DFT results

Compound & Symmetry & System & Method & Result & measured \\
\hline
Hf7Ge16SiO48 & #3 & - & r2SCAN meta-GGA & density 5.42 g/cm³; energy above competing phases 100 meV/atom; cohesive energy 5.78 eV/atom & - \\
cubic NbRbO3 & - & - & r2SCAN meta-GGA & density 5.70 g/cm³; energy above competing phases 52 meV/atom; cohesive energy 5.82 eV/atom & - \\
In4AlN5 & I-4 & - & r2SCAN meta-GGA & density 6.42 g/cm³; energy above competing phases 32 meV/atom; cohesive energy 4.09 eV/atom & - \\
KSc9Mg9B30 (potassium scandium magnesium boride) & #157 & - & r2SCAN+rVV10 & density 2.67 g/cm³; energy above competing phases 38 meV/atom; cohesive energy 5.53 eV/atom; states at Fermi level 0.21 per eV per atom & - \\
Ti-Nb-Al compound TiNb3Al8 & #123 & - & r2SCAN meta-GGA & density 4.69 g/cm³; energy above competing phases 39 meV/atom; cohesive energy 4.82 eV/atom; states at Fermi level 0.35 per eV per atom & - \\
BiS3Cl3 & #147 & - & r2SCAN meta-GGA & density 3.06 g/cm³; energy above competing phases 32 meV/atom; cohesive energy 2.77 eV/atom & - \\
ZrS (zirconium sulfide) & #129 & - & r2SCAN+rVV10 & density 5.74 g/cm³; energy above competing phases 199 meV/atom; cohesive energy 6.24 eV/atom; states at Fermi level 0.66 per eV per atom & - \\
LiLaCuAl & F-43m & - & r2SCAN meta-GGA & density 5.04 g/cm³; energy above competing phases 27 meV/atom; cohesive energy 3.51 eV/atom; states at Fermi level 0.10 per eV per atom & - \\
Ta5Cr2C5 (tantalum chromium carbide) & #139 & - & r2SCAN meta-GGA & density 12.85 g/cm³; energy above competing phases 21 meV/atom; cohesive energy 7.62 eV/atom; states at Fermi level 0.35 per eV per atom & - \\
Ag3As (silver arsenide) & #59 & - & r2SCAN meta-GGA & density 9.30 g/cm³; energy above competing phases 86 meV/atom; cohesive energy 2.78 eV/atom; states at Fermi level 0.22 per eV per atom & - \\
SnPbO2F4 & #2 & - & r2SCAN meta-GGA & density 6.70 g/cm³; energy above competing phases 202 meV/atom; cohesive energy 3.86 eV/atom & - \\
Mg2CdSe3 (magnesium cadmium selenide) & #164 & - & r2SCAN meta-GGA & density 5.17 g/cm³; energy above competing phases 58 meV/atom; cohesive energy 3.20 eV/atom & - \\
ordered TiTa0.5Nb0.5AuN & #11 & - & r2SCAN meta-GGA & density 11.72 g/cm³; energy above competing phases 67 meV/atom; cohesive energy 5.99 eV/atom; states at Fermi level 0.71 per eV per atom & - \\
Sb16IF47 & Cm & no spin & optB86b-vdW & density 4.59 g/cm³ & - \\
BaHfB2O6 & #148 & - & r2SCAN meta-GGA & density 5.53 g/cm³; energy above competing phases -38 meV/atom; cohesive energy 6.99 eV/atom & - \\
Na2Si4O9 & #2 & - & r2SCAN+rVV10 & density 2.50 g/cm³; energy above competing phases 44 meV/atom; cohesive energy 5.98 eV/atom & Na2Si4O9 (ertixiite, Pa-3): density = 2.35 g/cm³ \\
Co-Rh compound CoRh3 & #221 & - & r2SCAN meta-GGA & density 11.49 g/cm³; energy above competing phases 35 meV/atom; cohesive energy 5.24 eV/atom; states at Fermi level 0.98 per eV per atom & - \\
CaRhTeO6 & P312 & - & r2SCAN meta-GGA & density 5.22 g/cm³; energy above competing phases 15 meV/atom; cohesive energy 4.59 eV/atom & - \\
Cu2Ga2Te3S & C2 & - & r2SCAN+rVV10 & density 5.76 g/cm³; energy above competing phases 29 meV/atom; cohesive energy 3.50 eV/atom & - \\
Hf3Ru4Si (hafnium ruthenium silicide) & #123 & - & r2SCAN meta-GGA & density 12.76 g/cm³; energy above competing phases 50 meV/atom; cohesive energy 6.92 eV/atom; states at Fermi level 0.07 per eV per atom & - \\
Ti4CN3 & #221 & - & r2SCAN meta-GGA & density 5.30 g/cm³; energy above competing phases 5 meV/atom; cohesive energy 6.82 eV/atom; states at Fermi level 0.36 per eV per atom & - \\
Ge5O12H4 & #2 & - & r2SCAN+rVV10 & density 5.35 g/cm³; energy above competing phases 26 meV/atom; cohesive energy 4.68 eV/atom & - \\
Ta-Bi compound Ta4Bi & #129 & - & r2SCAN meta-GGA & density 14.81 g/cm³; energy above competing phases 28 meV/atom; cohesive energy 6.80 eV/atom; states at Fermi level 0.81 per eV per atom & - \\
Ca2Y2HfSi3O13 & P-1 & - & r2SCAN+rVV10 & density 4.76 g/cm³; energy above competing phases 36 meV/atom; cohesive energy 6.92 eV/atom & - \\